Computed values

| Formula | Space group | System | Method | Remark | Result |
|---|---|---|---|---|---|
| CoPdZnO₄ | Imma | Cd_{Zn} center, 1 out of 4 | r²SCAN | doubtful | net spin moment of the cell 0.003 μB; spin polarisation near the Fermi level 32.53 % |
| ZrNiBi | F4̄3m | (110) surface, t_film = 6.6 Å | PET-OMat-S (machine-learned potential) | - | surface energy 0.88 J/m2 |
| ZrCo₂P₂ | - | (100)-oriented film, ≈7-Å-thick layer, indices in the ordered crystal's lattice basis | PBEsol | - | magnetic moment 0.00 μB/atom |
| BaNb₅O₈ | P4/m | - | r²SCAN | - | lattice constant a 6.625 Å; lattice constant c 4.118 Å |